Calculated properties

- LaScTa2O8 (P2), on the lattice of YScTa2O8: r2SCAN meta-GGA (remark: doubtful) directionally averaged hole effective mass (harmonic mean) 1.847 m_e
- AlGaP₂ (P3m1), -1.2% biaxial strain parallel to (112̄0): DFT (PBEsol) directionally averaged hole effective mass (harmonic mean) 0.320 m_e